Calculated properties

Cd5Be3S7Te (space group Cm)
functional: DFT-HSE06
average distance from the Be site to its 4 nearest neighbors: 2.199 Å

Ca3Cu7MgZn (space group R-3m), R-3m order with 0% unlike pairs
functional: PET-OMat-S (machine-learned potential)
enthalpy of formation: -0.1 eV/atom

TiRuRhAl (space group F-43m), (110) biaxial strain, ε = -2.4%
functional: DFT-PBEsol
DOS within ~0.2 eV of EF: 0.061 states/eV per atom
E_strained − E_unstrained: 23.29 meV atom⁻¹
average in-plane stress (tensile positive): -11.87 GPa

Gd2CoAl4Si2 (space group I4/mmm), shear strain of +4.5% between the [110] and [001] directions
functional: DFT-PBEsol
DOS within ~0.2 eV of EF: 0.375 states/eV per atom
electron spin polarization in an energy window around EF: -27.10 %
maximum atom-resolved spin moment: 6.829 Bohr magnetons
E_strained − E_unstrained: 6.627 meV atom⁻¹
tangential stress: 2.653 GPa

In3GaSe4 (space group R3m), (0001) biaxial strain, ε = +1%
functional: GW (G0W0@r2SCAN)
calculated band-gap energy: 1.1 eV

Au12Zn3Sn (space group P4/mmm)
functional: DFT-r2SCAN
remark: doubtful: it includes the strain energy of another functional's geometry
enthalpy of formation: -0.1 eV/atom

FeIn2S4 (space group I-4), -1.5% biaxial strain parallel to (110), zero out-of-plane strain
functional: DFT-PBEsol
net spin moment: 0.6 μ_B/atom

In4Te2SeS (space group R3m), +2.25% biaxial strain parallel to (0001), zero out-of-plane strain
functional: HSE06+D3
calculated lowest direct band-gap energy E_dir: 0.776 eV
E_strained − E_unstrained: 7.944 meV atom⁻¹
average in-plane stress (tensile positive): 1.639 GPa